| Crystal | Space group | Theory | Result |
|---|---|---|---|
| tetragonal Ni2RuTa | I4/mmm | r2SCAN | interband ε2 (3 eV) 29; interband ε2 (5 eV) 11 |
| rhombohedral MoO6Sr3 | R-3 | r2SCAN with spin–orbit coupling | r2SCAN gap with the coupling 2.90 eV |
| tetragonal FeRh2Ru | I4/mmm | r2SCAN | width of hyperbolic range 0.00 eV; mean interband ε2 from 800 to 2500 nm 93 |
| tetragonal AlGa2La5 | I4/mcm | r2SCAN | magnetisation 0.065 T; spin polarisation at Fermi level -4 % |
| Sc2IrAgC | P4/mmm | r2SCAN | states at the Fermi level 0.20 per eV per atom |
| monoclinic Ag2Au8Ga | C2/m | r2SCAN | interband ε2 (3 eV) 7.6; interband ε2 (5 eV) 4.5 |
| tetragonal ordered Hf0.5Zr0.5Rh3 | P4/mmm | r2SCAN | field gradient Vzz (Hf) 0.84 ×10²¹ V/m²; field gradient's asymmetry (Hf) 0.00; quadrupole coupling size (Hf) 68.8 MHz; highest NQR line (Hf) 14.7 MHz; field gradient Vzz (Zr) -0.56 ×10²¹ V/m²; field gradient's asymmetry (Zr) 0.00 |
| tetragonal NbRh2V5 | P-4m2 | r2SCAN | states at the Fermi level 0.55 per eV per atom |